Computed values

## Pd3PtS8 (C2/m)
r2SCAN meta-GGA results
E_f: -0.2 eV per atom

## Cd5ZnS5Se (R3), Te substituting for S (site 3 of 3), 1 in 10
rSCAN results
remark: doubtful: it includes the strain energy of another functional's geometry
substitutional energy: 0.9 eV

## Mn2FePt2Ni7 (Cmmm), neutral vacancy on the Ni sublattice (next to 4 Mn, 4 Ni and 4 Pt), 24-atom cell
SOGGA11 results
density of states within about 0.4 eV of the Fermi energy: 1.080 states/eV per atom
spin polarization around the Fermi energy: -3.77 %
total spin moment per cell: 27.95 μ_B
highest spin moment of any atom: 3.351 μ_B

## PuIr2 (Fd-3m), Sc-for-Pu substitution, 1 in 8
r2SCAN meta-GGA results
density of states within about 0.4 eV of the Fermi energy: 1.616 states/eV per atom
spin polarization around the Fermi energy: 69.65 %
total spin moment per cell: 33.73 μ_B
highest spin moment of any atom: 5.183 μ_B

## (001)-oriented Zr2N surface (I4_1/amd), 9.5 Å film
HSE06 hybrid DFT results
calculated bandgap: 0.0 eV

## Hf3SnSe6Te2, As substituting for Te (next to 3 Hf) in a sheet, 1 in 6
r2SCAN+rVV10 results
remark: doubtful: it includes the strain energy of another functional's geometry
substitutional energy: 1.2 eV

## (100)-oriented K2TiF5 surface (Immm), 8.0 Å film
HSE06 hybrid DFT results
E_vac − E_VBM: 3.5 eV

## Co2NiCu3Al6 (P1), Li-for-Cu substitution (site 2 of 3), 1 in 9
DFT (PBEsol) results
length of lattice vector a: 5.006 angstrom
unit-cell parameter b: 5.007 angstrom
lattice constant c: 6.487 angstrom
average distance from the dopant site to its 8 nearest neighbors: 2.524 angstrom
ΔV/V (per-atom volumes): 0.162 %

## InAlGaBP4 (Pm)
SevenNet-l3i5 (machine-learned potential) results
transverse elastic wave velocity in the polycrystal: 2.966 km/s
Debye temperature Θ_D from the average sound velocity: 366.1 K

## V2Cr2GaSe8 (Imm2), neutral Se vacancy (next to 2 Cr and 1 V), 26-atom cell, from the pure elements
r2SCAN meta-GGA results
ΔE_f: 2.1 eV

## InGa4P5 (I-4m2)
HSE06 hybrid DFT results
E_f: -0.5 eV per atom

## La2PdAu3Ge4 (C222), Cd-for-Au substitution (4-fold site), 1 in 9
r2SCAN meta-GGA results
remark: doubtful: it includes the strain energy of another functional's geometry
substitutional energy: 0.5 eV